First-principles data

a single Fe adatom at an A step (with a square microfacet) of Os(0001); transition-state theory on PBEsol with r2SCAN+rVV10's prefactor (remark: the same calculation in r2SCAN+rVV10 missed its lab check on barriers); rate per path of hopping along the step's foot (25 °C): 6e-05 s⁻¹; rate per path of hopping along the step's foot (100 °C): 0.16 s⁻¹; rate per path of hopping along the step's foot (250 °C): 1200 s⁻¹; rate per path of hopping along the step's foot (400 °C): 180000 s⁻¹
adsorbate-free W (110) facet, O atom (bonded to C, and to W of the surface) of intact adsorbed benzaldehyde, coverage 0.88 per nm²; RPBE ΔSCF on r2SCAN+rVV10 geometries (remark: its lab check passed, but had no case like this); core-level O 1s binding energy (from the Fermi level, calibrated to one measured line): 531.07 eV
hydroxylated rutile SnO₂(110) carrying 4.7 atop and 4.7 bridging OH per square nanometre, after 7.0 OH per square nanometre were swapped for Br, 1.29 nm² cell; HSE06//r2SCAN+rVV10 (remark: sensitive to the slab's thickness); highest occupied level of the slab's upper half (relative to vacuum): -6.43 eV; lowest unoccupied level of the slab's upper half (relative to vacuum): -5.70 eV
In-Ga-Zn oxide (amorphous, 1:1:2 metal atomic ratio), O atom (bonded to 1 In, 1 Ga and 1 Zn; 2.93 Å from the defect) at an O vacancy with one H 2.4 Å away (charge -1; as H on metal; the missing O was bonded to 1 In, 1 Ga and 2 Zn; the metals nearest to the vacant site are Zn at 1.5 Å, Zn at 1.6 Å, In at 2.0 Å, Ga at 3.0 Å and Ga at 3.6 Å); LAK on r2SCAN geometries (remark: such values missed their lab check; a learned potential made the glass; it may ionize in a larger cell; metals trap two of the electrons, and in HSE06 such forms are almost never as stable as charge +1; includes a lasting rearrangement of the glass); quadrupole coupling C_Q of ¹⁷O: 3.86 MHz
Si vacancy near the interface of pseudomorphic Si on Si₀.₇₅Ge₀.₂₅(001), 2.0 Å into the Si from interface 1, at a site bonded to 4 Si; DFT-HSE06 (remark: one site in one model); net spin moment (charge state +2): 0.00 μB; shortest distance across the vacancy, Si-Si (charge state +2): 3.84 Å
Ga7AlAs8 (space group F-43m), P on Ga's site, an ordered alloy, on the 4a site with 4 As neighbours at a mean 2.46 Å; DFT-HSE06 (remark: spin-orbit coupling matters here, and is left out); transition level above valence band (+2/+1): 0.72 eV; transition level below conduction band (+2/+1): 0.76 eV; transition level above valence band (+1/0): 1.05 eV; transition level below conduction band (+1/0): 0.44 eV
CaMgSi₂O₆ in the amorphous state, one H2O molecule, at one cell's bottleneck, in a ring of 3 Mg, 2 Si and 5 O atoms, centred 1.52 Å from the nearest atom of the undisturbed glass, closest contact H to O 1.54 Å; rev-vdW-DF2 on r2SCAN+rVV10 geometries (remark: not checked against measurements; a learned potential made the glass; bonds of the glass change; for the intact gas, which may also react with the glass; one of the path's saddles is unconfirmed, so the barrier may be too low; a lower path may be missing); barrier to permeation (highest point of the easiest path through the glass, relative to the free gas): 0.53 eV; barrier to diffusion (highest point of the easiest path through the glass, relative to the lowest site): 1.72 eV
amorphous In-Ga-Zn oxide (In:Ga:Zn = 4:1:1), Zn atom (bonded to 5 O at 1.96 to 2.34 Å), defect-free, quenched sample 6; LAK on r2SCAN geometries (remark: such values missed their lab check; a learned potential made the glass); quadrupole coupling C_Q of ⁶⁷Zn: -15.7 MHz
clean MgO(100) surface, ordered monolayer of the sulfonic acid C4H10O3S (R-SO3H → RSO3* + H*, R = butyl, H* on a surface anion), 3.25 molecules per nm², 2 per cell; r2SCAN+rVV10 on rev-vdW-DF2 geometries (remark: this kind of calculation missed its lab check; such changes were mostly too negative); change in work function on coating (the step in the vacuum level, with no band bending): 1.40 eV
Hf(NH₃)Cl₃(ads) → Hf(NH₃)Cl₂(ads) + Cl(ads) on HfN(100) with mixed Hf/N termination; optB88-vdW//rev-vdW-DF2 (remark: the same calculation in rev-vdW-DF2 missed its lab check); activation barrier from the adsorbed reactant: 0.37 eV
bare NiSi(010), in the setting Pnma, whose b is the shortest axis, C atom (bonded to H and 2 C, and to Ni of the surface) of intact adsorbed CpH, coverage 0.89 per nm²; RPBE ΔSCF on r2SCAN+rVV10 geometries (remark: its lab check passed, but had no case like this; the thin slab distorts; the surface is metastable, as it has a lower form); core-level C 1s binding energy (from the Fermi level, calibrated to one measured line): 284.27 eV
gas-phase TS for protolytic formation of BBr₂SCH₃ from BBr₃ and CH₃SH with release of HBr, singlet path; ωB97X-D3(BJ); B-Br distance (breaking bond): 2.47 Å; B-Br Mayer bond order (breaking bond): 0.54; H-S distance (breaking bond): 1.65 Å; H-S Mayer bond order (breaking bond): 0.43; B-S distance (forming bond): 1.89 Å; B-S Mayer bond order (forming bond): 1.02
SiH3(NMe2) adsorbed on α-cristobalite SiO2(101) with 4.9 Cl per nm², coverage 0.61 per nm², intact; ωB97M-V//r2SCAN+rVV10 (remark: not checked against measurements); adsorption energy (negative if bound): -0.42 eV
interstitial In near the interface of amorphous HfO2 on amorphous InGaZn4O7, 6.0 Å into the amorphous HfO2 from interface 1, bonded to 6 O at charge +3, bonded to 1 Hf + 3 O at charge +1; DFT-HSE06 (remark: one site in one model; one charge is only metastable; this method missed its lab check); transition level above valence band of amorphous InGaZn4O7 (+3/+1): 3.67 eV; transition level below conduction band of amorphous InGaZn4O7 (+3/+1): -1.20 eV; transition level above valence band of amorphous HfO2 (+3/+1): 3.55 eV; transition level below conduction band of amorphous HfO2 (+3/+1): 2.01 eV
dissociation of adsorbed SiH₃CH₃ into adsorbed SiH₂CH₃ and H on Br-covered, Si-terminated tetragonal MoSi₂(112) (6.5 Br nm⁻²), 1.24 nm² cell; RPBE//rev-vdW-DF2 (remark: the surface itself rearranges; the layer has a lower arrangement that the search missed; the layer rearranges into a higher form than its reference, and a lower one may exist; the reactant is unbound in this method, so this means little); activation barrier from the adsorbed reactant: 1.91 eV
Re substituting for Zr in amorphous Ni₅₀Zr₅₀, mean over sites; RPBE on r2SCAN geometries (remark: the same calculation in r2SCAN missed its lab check; a learned potential made the glass; some hops differ from the host atom's; only 1 site gave a value; sites were chosen for an easy hop of the host's atom); activation energy of the vacancy hop relative to Zr's own (barrier difference less binding): 0.99 eV
amorphous In-Ga-Zn oxide (In:Ga:Zn = 1:4:1), Zn atom (bonded to 4 O; 2.73 Å from the defect) at an O vacancy (charge +2; the missing O was bonded to 1 In, 2 Ga and 1 Zn; nearest metals In at 2.4 Å, Ga at 2.5 Å, Zn at 2.7 Å, Ga at 2.8 Å and Zn at 3.2 Å); HSE06 on r2SCAN geometries (remark: such values missed their lab check; a learned potential made the glass; includes a lasting rearrangement of the glass); quadrupole coupling C_Q of ⁶⁷Zn: 39.7 MHz
indium gallium oxide (amorphous, 1 In per 2 Ga), metal atom (of those within 4 Å) whose 1s level changes most at interstitial H (charge +1); r2SCAN ΔSCF (remark: not checked against measurements; a learned potential made the glass; without the cell's charged background, about 0.2 eV higher per unit of positive charge; some sites aren't minima in HSE06; some sites include a lasting rearrangement of the glass); core-level In 3d binding-energy shift (relative to its element's mean in the defect-free film, mean over 11 sites where that is In): 0.11 eV; core-level In 3d binding-energy shift (relative to its element's mean in the defect-free film, lowest of 11 sites where that is In): -0.22 eV; core-level In 3d binding-energy shift (relative to its element's mean in the defect-free film, highest of 11 sites where that is In): 0.55 eV; core-level In 3d binding-energy shift (relative to its element's mean in the defect-free film, mean over the 3 sites where it's bonded to 5 O): 0.24 eV; core-level In 3d binding-energy shift (relative to its element's mean in the defect-free film, mean over the 7 sites where it's bonded to 6 O): 0.01 eV
bare GaN(10-10), ordered monolayer of the amine C8H19N (R-NH2 → RNH2*, R = octyl), 3.04 molecules per nm², 1 per cell; optB88-vdW on rev-vdW-DF2 geometries (remark: not checked against measurements; protons moved, so the layer isn't quite the equation's product); reaction energy per molecule (from the uncoated surface and the gas, negative if favourable): -3.01 eV
NbAl₃ (niobium trialuminide) (space group I4/mmm, tetragonal), Re diffusing by the vacancy mechanism, starting from Re on Al's site and a vacancy of Al, whose lowest pair has Re moved to Nb's site; RPBE on r2SCAN geometries (remark: the same calculation in r2SCAN missed its lab check; an upper bound); activation energy of diffusion at a fixed vacancy concentration: 0.76 eV
rutile GeO2 (space group P42/mnm), Ag on Ge's site, charge 0, spin 1/2, about D2h symmetry, nucleus: Ge with 6 O at 1.82 to 1.92 Å, 3.48 Å from the atom with the most spin, mean of 4 alike; PBEsol on HSE06 geometries; quadrupole coupling eQVzz/h of ⁷³Ge: 26.8 MHz; net spin on the atom (in its Voronoi cell): 0.003 electrons
substrate-free Hf₀.₅Zr₀.₅O₂ film 8 cation layers thick, cut parallel to the (011) plane of the non-polar Pbcn crystal, indexed on a 4.9 × 5.7 × 5.2 Å cell, Hf and Zr in alternate planes, with 2 H2O taken up on each face per 38 Å² cell; r2SCAN+rVV10 (remark: not checked against measurements; it may have no barrier to the lower form; sensitive to the arrangement of H; only metastable); mean bond length in cation layer 1 (counted from the face with the higher vacuum level): 2.056 Å; mean bond length in cation layer 2 (counted from the face with the higher vacuum level): 2.086 Å; mean bond length in cation layer 3 (counted from the face with the higher vacuum level): 2.093 Å; mean bond length in cation layer 4 (counted from the face with the higher vacuum level): 2.086 Å; mean bond length in cation layer 5 (counted from the face with the higher vacuum level): 2.086 Å; mean bond length in cation layer 6 (counted from the face with the higher vacuum level): 2.091 Å
gaseous GaH2Ph, name: dihydrido(phenyl)gallium; G0W0@ωB97X-D3(BJ)//ωB97X-D3(BJ) (remark: not checked against measurements); binding energy of occupied level 2 (counted from the highest, with levels of like energy grouped): 10.2 eV; binding energy of occupied level 3 (counted from the highest, with levels of like energy grouped): 11.0 eV; binding energy of occupied level 4 (counted from the highest, with levels of like energy grouped): 12.2 eV; binding energy of occupied level 5 (counted from the highest, with levels of like energy grouped): 12.6 eV; binding energy of occupied level 6 (counted from the highest, with levels of like energy grouped): 13.3 eV; binding energy of occupied level 7 (counted from the highest, with levels of like energy grouped): 14.5 eV
Ga₂O₃ in the amorphous state, Ga atom (bonded to 6 O; to 5 O without the defect; 2.70 Å from the defect) at interstitial H (charge -1; as a hydroxyl; nearest metals Ga at 2.4 Å, Ga at 2.5 Å, Ga at 2.7 Å, Ga at 3.3 Å and Ga at 3.3 Å); DFT-r2SCAN (remark: not checked against measurements; a learned potential made the glass; metals trap two of the electrons; includes a lasting rearrangement of the glass; without the cell's charged background, about 0.2 eV higher per unit of positive charge; with the core hole its sign may differ); initial-state Ga 1s binding-energy shift (relative to its element's mean in the defect-free film): -0.22 eV; initial-state Ga 1s binding-energy shift (relative to the same atom without the defect): -0.44 eV